Ba2MgAg4Zn3 [P-4m2, no. 115] by r2SCAN → V/N 24 Å³ per atom